Calculations on a Zn atom (neighbours O at 1.87 and 1.91 Å; nearest metal In at 2.91 Å; 1.84 Å from the defect) at an O vacancy holding one H (charge 0; as H on metal; the missing O was bonded to 1 In and 2 Zn; nearest metals Zn at 1.8 Å, In at 1.9 Å, Zn at 2.1 Å, Zn at 2.5 Å and Zn at 3.2 Å) in low-density non-crystalline InGaZnO4 (mass density 5.24 g/cm³) with r2SCAN (remark: not checked against measurements; a learned potential made the glass; the isotropic part lacks core polarization; this form is never the stable one in HSE06) yield an isotropic ⁶⁷Zn hyperfine coupling of 202 MHz, a principal ⁶⁷Zn hyperfine value (smallest in size) of 192 MHz, a principal ⁶⁷Zn hyperfine value (middle in size) of 197 MHz and a principal ⁶⁷Zn hyperfine value (largest in size) of 217 MHz.

With transition-state theory on r²SCAN+rVV10, we obtain for the reaction F* + BF2* → BF3 (ligand's removal by a reducing agent's fragment; following BF3 → BF2* + F*; the grafted B is bonded to two W of the surface) on W(110) clean surface (1.13 nm² simulation cell) (remark: not checked against measurements; the products lie above the transition state) a log10 of the rate constant of crossing the barrier in s⁻¹ (100 °C) of 8.8, a log10 of the rate constant of crossing the barrier in s⁻¹ (200 °C) of 9.6, a log10 of the rate constant of crossing the barrier in s⁻¹ (300 °C) of 10.1 and a log10 of the rate constant of crossing the barrier in s⁻¹ (400 °C) of 10.5.

Calculations on interstitial H in CuAu-I ordered InGaAs2 (P-4m2) (In and Ga in alternate (001) planes (the real alloy is mostly random), charge +1, Cs symmetry, atom: the defect's H, with 1 As as neighbours) with r2SCAN yield a single-atom (Einstein) wavenumber (stiffest axis, with all other atoms held) of 1997 cm-1, a single-atom (Einstein) wavenumber (middle axis, with all other atoms held) of 455 cm-1 and a single-atom (Einstein) wavenumber (softest axis, with all other atoms held) of 399 cm-1.

Calculations on the gas-phase dissociative ionization e⁻ + Zn(NHtBu) → Zn + NHtBu⁺ (rearranged) + 2 e⁻ with PBE0-D3(BJ)//ωB97X-D3(BJ) (remark: not checked against measurements) yield a thermochemical threshold energy at 0 K of 5.71 eV.

Calculations on Sn(NMe2)4 adsorbed on bare Rh(111) (adsorbed as the whole molecule, 1.01 per square nanometre) with r²SCAN+rVV10 (remark: partly dissociated, with a bond stretched by over 18%; at best metastable, as a reacted form is lower in r2SCAN+rVV10) yield a net Bader charge on the adsorbate of -0.05 e and a work function change on adsorption of -1.14 eV.

With ωB97M-V//PBE0-D3(BJ), we obtain for the gas-phase reaction [Sn(NH2)2]2 → 2 Sn(NH2)2 (remark: not checked against measurements) a dissociation enthalpy at 298 K of 137.4 kJ/mol, a Gibbs energy of reaction at 298 K and 1 bar of 79 kJ/mol, a Gibbs energy of reaction at 500 K and 1 bar of 38 kJ/mol and a Gibbs energy of reaction at 700 K and 1 bar of -2 kJ/mol.

With PBEsol ΔSCF on r²SCAN geometries, we obtain for a C antisite on the Si site neighboring a C interstitial in 4H-SiC (4H polytype, charge +2, on the Si site with 4 C at 1.88 to 1.89 Å, atom: Si with 4 C at 1.87 to 2.03 Å, 3.1 Å from the defect) (remark: such values missed their lab check; the frozen core may make Si's shifts 10 to 20% too large) a core-level Si 2p binding-energy shift (relative to the same site in the perfect crystal) of 1.00 eV and a core-level Si 2p binding-energy shift (relative to the mean over Si's sites in the perfect crystal) of 0.98 eV.

With HSE06, we obtain for polar orthorhombic (Pca21) HfO2 with Ni on 6.25% of the cation sites and compensating vacancies on 3.12% of the O sites (stress-free, one quasi-random Hf30Ni2O62 cell, single domain, axis 1 the long one and 3 along the polarization as counted from fluorite) (remark: not checked against measurements) an elastic constant C11 of 350 GPa, an elastic constant C22 of 390 GPa, an elastic constant C33 of 403 GPa, an elastic constant C23 of 131 GPa, an elastic constant C13 of 105 GPa and an elastic constant C12 of 135 GPa.

With transition-state theory on PBE0-D3(BJ), we obtain for the gas-phase reaction Sn(NEt2)4 + H2O → Sn(NEt2)3(OH) + HNEt2 (remark: not checked against measurements; the barrier from the reactants' complex may be much higher) a log10 of the rate per molecule in s⁻¹ under 100 Pa of the co-reactant (200 °C) of 1.6, a log10 of the rate per molecule in s⁻¹ under 100 Pa of the co-reactant (300 °C) of 1.7 and a log10 of the rate per molecule in s⁻¹ under 100 Pa of the co-reactant (400 °C) of 1.7.

With harmonic transition-state theory on rev-vdW-DF2, we obtain for Al(CH3)2* + RuCl2(CO)3* → Al(CH3)2Cl* + RuCl(CO)3* on Ru(0001) (remark: this method missed its lab check on barriers; only an estimate, as no saddle converged) a log10 of the forward rate constant in s⁻¹ (200 °C, per site at unit coverages) of 10.0, a log10 of the forward rate constant in s⁻¹ (300 °C, per site at unit coverages) of 10.2, a log10 of the forward rate constant in s⁻¹ (400 °C, per site at unit coverages) of 10.4 and a log10 of the backward rate constant in s⁻¹ (300 °C, per site at unit coverages) of 8.9.

Calculations on the reaction Al(C2H5)(EtCp)* → Al(EtCp)* + C2H5* on Al/Co-terminated CoAl(110) with optB88-vdW//rev-vdW-DF2 (remark: the same calculation in rev-vdW-DF2 missed its lab check; the program warned about an electronic state) yield an activation barrier from the adsorbed reactant of 1.32 eV.

With HSE06, we obtain for wurtzite GaN co-doped with Zn (8.33% of cation sites) and Ge (8.33% of cation sites) (fully relaxed, single Ga40Zn4Ge4N48 SQS) (remark: not checked against measurements) a lattice constant a of 3.187 Å and a lattice constant c of 5.185 Å.